Simulation summary

Task: estimate the r2SCAN meta-GGA result for W2MoN5 (space group #194).
Answer: D_calc 8.53 g/cm3, cohesive energy of the solid 5.94 eV atom⁻¹ and density of states at the Fermi energy 0.33 per eV per atom

Q: What does r2SCAN+rVV10 give for Ca5CAs2 (space group #14)?
A: The volume per atom is 25.2 Å3/atom.

Q: What does r2SCAN meta-GGA give for Gd2NF3 (space group #72)?
A: The total magnetic moment per atom is 0.00 μB/atom.

Q: What does r2SCAN+U give for Cr2SiO4 (chromium(II) orthosilicate) (space group #132)?
A: The theoretical minimum direct energy gap is 2.64 eV.

Q: What does r2SCAN+rVV10 give for Cu2Ge2Te3 (space group #194)?
A: The volume per atom is 26.7 Å3/atom.

Q: What does r2SCAN meta-GGA give for NaCaSb (space group #189)?
A: The D_calc is 3.54 g/cm3, the decomposition energy (negative if stable) is -27 meV/atom and the cohesive energy of the solid is 2.86 eV atom⁻¹.

Task: estimate the r2SCAN+rVV10 result for FeCrTe5 (space group #14).
Answer: volume per atom 26.3 Å3/atom

Task: estimate the r2SCAN meta-GGA result for W2RhZn (space group Pmma).
Answer: volume per atom 14.8 Å3/atom

Q: What does r2SCAN meta-GGA give for MnZn2As2 (space group #46)?
A: The total magnetic moment per atom is 0.00 μB/atom.

Task: estimate the r2SCAN meta-GGA result for SrP2Se6 (space group #65).
Answer: D_calc 3.79 g/cm3, decomposition energy (negative if stable) 157 meV/atom, cohesive energy of the solid 3.14 eV atom⁻¹ and density of states at the Fermi energy 0.13 per eV per atom

Task: estimate the r2SCAN+U result for Zn3Fe14O24 (space group #44).
Answer: maximum local moment m_max 3.98 Bohr magnetons, magnetization 1.03 T and magnetic energy difference ΔE = E_other − EFM (lowest-energy other order) -92 meV per magnetic atom

Q: What does r2SCAN meta-GGA give for Cs2O (space group Fm-3m)?
A: The relative energy of the rutile phase is 7 meV/atom.

Q: What does r2SCAN meta-GGA give for Zr2OsIrSb (space group #156)?
A: The D_calc is 11.46 g/cm3 and the cohesive energy of the solid is 6.48 eV atom⁻¹.

Task: estimate the r2SCAN meta-GGA result for Li2PtTeSe5 (space group #14) (without spin polarization).
Answer: formation energy per atom -0.62 eV atom⁻¹

Task: estimate the r2SCAN meta-GGA result for Sr2MgAlN3 (space group #7).
Answer: formation energy per atom -0.66 eV atom⁻¹

Task: estimate the HSE06 hybrid DFT result for CaMg2Se3 (space group #139).
Answer: theoretical electronic band gap 3.00 eV